Computed values

InMe3 adsorbed on Mo(110), with half a layer of O in threefold hollows (2×1), coverage 0.89 × 10¹⁴ cm⁻², molecular state
functional: r2SCAN+rVV10
remark: at best metastable, as a reacted form is lower in r2SCAN+rVV10
net Bader charge on the adsorbate: 0.03 e
work function change on adsorption: -0.20 eV

CCHCHC(CC)CC_ads on ruthenium (101̄1)
functional: rev-vdW-DF2
net Bader charge on the adsorbate: -1.99 e
work function change on adsorption (one adsorbate per 0.93 nm²): -0.36 eV
highest harmonic wavenumber of the adsorbate: 3057 cm-1

cyclo[C(CHCH3)CHCHCHCH] adsorbed on Ir(111) precovered with 5.8 O per nm², slab cell with a surface area of 1.03 nm²
functional: rev-vdW-DF2
net Bader charge on the adsorbate: 0.00 e
work function change on adsorption: -1.23 eV
highest harmonic wavenumber of the adsorbate: 3107 cm-1

1,2,4-triazole adsorbed on amorphous SiO2 with 4.1 Si-CH3 per nm², coverage 0.69 per nm², intact
functional: r2SCAN+rVV10
remark: one small patch, and a learned potential made the glass
net Bader charge on the adsorbate: 0.01 e
vacuum level shift on adsorption: 0.27 eV

Ti(NH2)CpCl2 adsorbed on N/Ti-terminated TiN(100)
functional: rev-vdW-DF2
net Bader charge on the adsorbate: -0.69 e
work function change on adsorption (one adsorbate per 1.07 nm²): 0.39 eV
highest harmonic wavenumber of the adsorbate: 3473 cm-1

CoCp2 adsorbed on Si0.5Ge0.5(100)-(2×1), with one Cl on each dimer atom, coverage 0.82 × 10¹⁴ cm⁻², molecular state
functional: r2SCAN+rVV10
remark: the gap nearly closes, so it's sensitive to the cell and method; one random arrangement of the alloy
net Bader charge on the adsorbate: 0.48 e
vacuum level shift on adsorption: -1.90 eV
magnitude of the adsorbate's Hirshfeld spin moment: 0.46 μB

SiMe3F adsorbed on amorphous Al2O3 with 7.2 OH per nm², coverage 0.90 × 10¹⁴ cm⁻², molecular state
functional: r2SCAN+rVV10
remark: one small patch, and a learned potential made the glass; the surface is metastable, as it has a lower form
net Bader charge on the adsorbate: -0.02 e
vacuum level shift on adsorption: -0.74 eV

adsorbed SiOH on Si-terminated tetragonal MoSi₂(112)
functional: rev-vdW-DF2
remark: the surface itself rearranges
net Bader charge on the adsorbate: 0.00 e
work function change on adsorption (one adsorbate per 1.24 nm²): 0.06 eV
highest harmonic wavenumber of the adsorbate: 3639 cm-1

adsorbed CH₂CCH on Al/Ir-terminated IrAl(110)
functional: rev-vdW-DF2
net Bader charge on the adsorbate: -0.93 e
work function change on adsorption (one adsorbate per 1.02 nm²): -0.57 eV
highest harmonic wavenumber of the adsorbate: 3094 cm-1

phenol adsorbed on bare NiSi(010), in the setting Pnma, whose b is the shortest axis, coverage 0.89 × 10¹⁴ cm⁻², molecular state
functional: r2SCAN+rVV10
remark: the thin slab distorts; the surface is metastable, as it has a lower form
net Bader charge on the adsorbate: -1.30 e
work function change on adsorption: -1.02 eV

SnCl₄ adsorbate on a hydroxylated monoclinic ZrO₂(1̄11) surface with a bridging OH coverage of 4.5 per nm², coverage 0.75 × 10¹⁴ cm⁻², molecular state
functional: r2SCAN+rVV10
remark: a bond of the surface opens
net Bader charge on the adsorbate: -0.22 e
vacuum level shift on adsorption: 1.08 eV

adsorbed PH on Al/Co-terminated CoAl(110)
functional: rev-vdW-DF2
net Bader charge on the adsorbate: -0.68 e
work function change on adsorption (one adsorbate per 0.91 nm²): -0.30 eV
highest harmonic wavenumber of the adsorbate: 2238 cm-1